Calculated properties

crystal  case  theory  remark  initial-state Ga 1s core-level binding energy shift relative to the Ga average in the defect-free film [eV]  ΔEB(Ga 1s, initial state) with respect to the same site in the defect-free cell [eV]
low-density amorphous InGaZnO4 (4.75 g/cm³)  Ga atom (bonded to 5 O; 3.94 Å from the defect) at interstitial H (charge -1; as a hydroxyl; nearest metals Ga at 2.4 Å, Zn at 2.6 Å, In at 2.6 Å, Ga at 3.0 Å and Ga at 3.1 Å)  r2SCAN  not checked against measurements; a learned potential made the glass; metals trap two of the electrons, and in HSE06 such forms are almost never as stable as charge +1; includes a lasting rearrangement of the glass; without the cell's charged background, about 0.2 eV higher per unit of positive charge; with the core hole its sign may differ  -0.47  -0.01